Simulation summary

The etch step (*Ge)3GeH + Br(g) → (*Ge)3Ge• + HBr(g) (Br• taking H) on Ge(111), with one H on each top Ge atom (1.25 nm² cell) was studied in r2SCAN+rVV10 (remark: this method missed its lab check on barriers; no saddle was found; semilocal DFT tends to lower or remove radicals' barriers), where its activation energy relative to the start of the reaction path equals 0.00 eV and its largest forward energy span between any two states of the reaction profile, including desorption equals 0.27 eV.
Si2H6* dissociation into SiH3SiH2* and H* on the Si-terminated (112) surface of tetragonal WSi2 with 8.0 preadsorbed Cl atoms per nm² (simulation cell of 1.24 nm² in the surface plane) was studied in RPBE//rev-vdW-DF2 (remark: the surface itself rearranges; the layer rearranges into a lower form than its reference; the layer rearranges into a higher form than its reference, and a lower one may exist; the layer has a lower arrangement that the search missed; the saddle has no imaginary mode on a rigid slab; may include a further rebuilding of the surface), where its reverse activation energy relative to the separately adsorbed products equals 0.10 eV.
Within RPBE at r2SCAN's lattice, N on O's site next to a vacancy of Al in θ-Al2O3 in C2/m (charge +4, at a 3-fold site of O, Cs symmetry) (remark: the structure may be metastable in r2SCAN) is found to have an average distance between the defect N and its 3 neighbouring O atoms in a supercell of 100 lattice sites sampled at a single k-point of 1.263 Å.
Within rev-vdW-DF2//r2SCAN+rVV10, a rearranged form of α-cristobalite SiO2(101) with NH2, after adsorbing 3.7 HCl per nm² (1.63 nm² cell) (remark: the surface is metastable, as it has a lower form) is found to have a ΔE_vac vs. the unmodified surface (referenced to the potential deep in the slab) of 1.75 eV.
An O atom (bonded to 1 In, 1 Ga and 1 Zn; 1.85 Å from the defect) at interstitial H (charge +1; as a hydroxyl; nearest metals Ga at 2.6 Å, In at 2.7 Å, In at 2.8 Å, In at 2.9 Å and Zn at 3.3 Å) in amorphous In-Ga-Zn oxide (In:Ga:Zn = 5:1:6) was studied in r²SCAN (remark: such values missed their lab check; a learned potential made the glass), where its ¹⁷O quadrupolar coupling constant C_Q equals 3.31 MHz and its asymmetry parameter η of the electric field gradient tensor equals 0.67.
An O atom (of a hydroxyl; neighbours In at 2.18 Å (which has 6 O), Ga at 2.24 Å (6 O), In at 2.25 Å (6 O); H at 0.979 Å; 0.98 Å from the defect) at interstitial H (charge +1; as a hydroxyl; nearest metals Ga at 2.6 Å, In at 2.7 Å, In at 2.8 Å, In at 2.8 Å and Ga at 3.1 Å) in amorphous indium gallium oxide with an atomic In:Ga ratio of 2:1 was studied in r²SCAN (remark: not checked against measurements; a learned potential made the glass; without the cell's charged background, about 0.2 eV higher per unit of positive charge; with the core hole its sign may differ), where its initial-state O 1s binding energy relative to the average for oxygen in the defect-free film equals 1.06 eV and its defect-induced initial-state shift in the O 1s binding energy of the same atom equals 1.60 eV.
Within r²SCAN, a P-on-In antisite in zinc-blende indium phosphide in F-43m, #216 (charge 0, C3v symmetry, local vibrational mode: the 2nd highest of 6, mostly of atoms other than the defect's P, 2-fold degenerate, in a phonon gap) (remark: its lab check passed, but had no case like this) is found to have a harmonic frequency of 279 cm-1 and a harmonic frequency calculated in the 64-atom host supercell with one k-point of 279 cm-1.
Within r2SCAN with half a core hole, an O atom (neighbours Ga at 1.91 Å (which has 4 O), Ga at 1.98 Å (4 O), In at 2.19 Å (5 O), In at 2.26 Å (6 O); 2.0 Å from the defect) at an O vacancy (charge +2; the missing O was bonded to 1 In and 2 Ga; nearest metals Ga at 1.8 Å, In at 2.4 Å, Ga at 2.7 Å, Ga at 3.2 Å and In at 3.6 Å) in amorphous In-Ga-Zn oxide (In:Ga:Zn = 1:1:2) (remark: such values missed their lab check; a learned potential made the glass) is found to have an O K-edge absorption onset shift relative to the same atom without the defect of 0.04 eV and a shift in the center of gravity of the O K-edge absorption relative to the same atom without the defect of -0.05 eV.
Within PW6B95-D3(BJ)//ωB97X-D3(BJ), the vapor-phase conversion of Pt(CH2CHCH2)2 and AlH3 into PtH(CH2CHCH2) and AlH2(CH2CHCH2) by exchange of ligands (remark: not checked against measurements) is found to have a Δ_rH(298 K) of 76.2 kJ/mol.
polar orthorhombic (Pca21) Hf0.5Zr0.5O2 with Sr on 3.12% of the cation sites and W on 3.12% of the cation sites (fully relaxed, one Hf15Zr15SrWO64 SQS, uniform switching through the tetragonal P4_2/nmc structure) was studied in r2SCAN+rVV10, where its average anion displacement relative to the cations equals 0.568 Å and its path-averaged effective charge of an anion equals -1.96 e.
Within optB88-vdW on rev-vdW-DF2 geometries, an ordered monolayer of the phosphonic acid C18H39O3P (R-PO(OH)2 → RPO3* + H2, R = octadecyl) on bare Pt(111) (remark: not checked against measurements; a small difference, which magnifies errors) is found to have an incremental reaction energy per added molecule (3.75 → 4.28 nm⁻², negative if exothermic) of -2.5 eV and an incremental reaction energy per added molecule (4.28 → 5.00 nm⁻², negative if exothermic) of -1.2 eV.
an O vacancy holding one H in amorphous In-Sb oxide (In:Sb = 5:1) (mean over sites) was studied in r2SCAN + transition-state theory (remark: a learned potential made the glass; not checked against measurements; in r2SCAN it would probably ionise first at some sites), where its log10(k/s⁻¹) for the lowest-barrier M–H → hydroxyl conversion at 100 °C, q = +1 equals 2.4, its log10(k/s⁻¹) for the lowest-barrier M–H → hydroxyl conversion at 250 °C, q = +1 equals 5.3 and its log10(k/s⁻¹) for the lowest-barrier M–H → hydroxyl conversion at 400 °C, q = +1 equals 7.1.
Within r²SCAN, zinc sulfide in F-43m, #216 ([100] tensile deformation with full transverse and shear relaxation) is found to have an initial modulus of elasticity of 60 GPa.
Within r²SCAN, an Al vacancy near the interface of Si3N4 on polar Al0.25Ga0.75N surfaces (d = 1.4 Å from interface 2 into Al0.25Ga0.75N, (000-1) N-face of Al0.25Ga0.75N abutting Si3N4, NN: 4 N) (remark: one site in one model; a metastable level in HSE06; includes a wider rearrangement of the stack; the same calculation in HSE06 missed its lab check) is found to have an ε(+3/+2) − E_VBM, Al0.25Ga0.75N of 0.78 eV and an ε(+2/+1) − E_VBM, Al0.25Ga0.75N of 0.59 eV.
Within HSE06 on r2SCAN geometries, an O atom (neighbours Zn at 1.87 Å (which has 4 O), Zn at 1.89 Å (4 O), In at 2.02 Å (6 O); 2.35 Å from the defect) at an O vacancy holding two H (charge 0; as two H on metals; the missing O was bonded to 2 In and 2 Zn; nearest metals Zn at 2.1 Å, Zn at 2.1 Å, In at 2.2 Å, In at 2.8 Å and Zn at 3.2 Å) in amorphous indium zinc oxide with an atomic In:Zn ratio of 1:5 (remark: such values missed their lab check; a learned potential made the glass) is found to have a ¹⁷O quadrupolar coupling constant C_Q of 4.71 MHz and an asymmetry parameter η of the electric field gradient tensor of 0.53.
The reaction Si-N + HCl → Si-Cl + H-N of one molecule with one Si-N bond in amorphous Si4O5N2 (at one 1.84 Å bond picked for a low product, with the attacked Si bonded to 3 O and 1 N, and the leaving N to 3 Si at angles of 110° and 142° to the bond) was studied in r2SCAN on r2SCAN+rVV10 geometries (remark: the same calculation in r2SCAN+rVV10 missed its lab check on reaction energies; a learned potential made the glass), where its reaction energy relative to the gas-phase molecule and the pristine glass (negative = exothermic) equals -1.38 eV.
An O atom (bonded to 3 Ga; 2.82 Å from the defect) at an O vacancy (charge 0; the missing O was bonded to 3 Ga; nearest metals Ga at 1.4 Å, Ga at 1.8 Å, Ga at 2.2 Å, Ga at 2.8 Å and Ga at 3.0 Å) in amorphous Ga2O3 was studied in HSE06 on r2SCAN geometries (remark: such values missed their lab check; a learned potential made the glass), where its ¹⁷O quadrupolar coupling constant C_Q equals 4.00 MHz.
Within DD-PBE0 on HSE06 geometries, Hf on Al's site in wurtzite AlN in P63mc (charge 0, spin 1/2, about Cs symmetry, nucleus: Hf with 5 N at 2.02 to 2.94 Å, part of the defect and with the most spin) is found to have a spin density integrated over the atom's Voronoi cell of 0.328 electrons.
The ligand transfer F* + Si(CH3)3(NMe2) → NMe2* + SiF(CH3)3, which hands NMe2 to a top In atom (originally bonded to 3 O and 3 F) on fluorinated bixbyite In2O3(111), with 3.4 F per nm² (1.78 nm² cell) was studied in rev-vdW-DF2//r2SCAN+rVV10 (remark: r2SCAN+rVV10 missed its lab check on barriers; a higher saddle may lie on the way; the barrier may be largely the molecule's release from another site; the reagent may bind far more strongly at the surface's O), where its E_a from the adsorbed state equals 1.79 eV.
Within PBEsol ΔSCF on r2SCAN+rVV10 geometries, a C atom (bonded to 3 H and C) of intact adsorbed EtI on OH-terminated m-ZrO2(-111) (4.5 bridging OH nm⁻²) (adsorbate coverage of 0.75 per nm²) (remark: not checked against measurements) is found to have a core-level C 1s binding-energy shift (relative to C bonded to 3 H and C in gaseous EtI) of -0.90 eV.
the intermediate in the aqueous cleavage of the Si-O bond of Si(OH)3-OSi(NH2)3 (a cluster model of silicon oxynitride) by F⁻ (3 further explicit waters, etchant at 1 mol/L, associative path; at this point: adduct) was studied in ωB97M-V/SMD//B3LYP-D4, where its Si-O Wiberg bond order (bond to the leaving group) equals 0.56, its IAO charge on the central Si atom equals 1.90 e, its IAO charge on the leaving O equals -1.03 e and its Wiberg bond order (WBO) of the new silicon–fluorine bond equals 0.45.
Within PBEsol, zinc-blende Al0.67Sc0.33N co-doped with 2.08% Zn on the cation sublattice and 2.08% O on the anion sublattice (fully relaxed, single Al31Sc16ZnN47O SQS) (remark: not checked against measurements) is found to have a relative energy (wurtzite phase = 0) of 99.7 meV per formula unit.
Within HSE06 ΔSCF on r2SCAN+rVV10 geometries, a surface Zn atom (bonded to 3 F and O, and to O of the adsorbate; 1.3 Å below the adsorbate-free surface's top heavy atom) beside reacted hexafluoroacetylacetone (enol) (split into C5HF6O2 (on Zn) and H (on O)) on fluorinated wurtzite ZnO(10-10) with 11.9 F per nm² (adsorbate coverage of 0.75 per nm²) (remark: its lab check passed, but had no case like this; the surface is metastable, as it has a lower form; its calibration, in a metal, may not carry over; other products may be lower) is found to have a binding energy E_b of the zinc 2p3/2 level with respect to the vacuum level of the surface without adsorbates (calibrated to one measured line) of 1028.56 eV.
An N atom (bonded to 1 Al at 1.81 Å and 3 Ga at 1.92 to 2.02 Å; 2.0 Å from the defect's centre; 1.5 Å into the Al0.25Ga0.75N from the interface at the metal face (0001) of Al0.25Ga0.75N) at a Ga dangling bond (backed by three N) (charge 0; spin moment 1 μB; 0.5 Å into the Al0.25Ga0.75N from the interface at the metal face (0001) of Al0.25Ga0.75N) in a stack of SiO2/Al0.25Ga0.75N stack with interfaces on the polar Al0.25Ga0.75N faces was studied in HSE06 (remark: one small model of the interface), where its IAO partial charge on N in the ground state equals -0.94 e.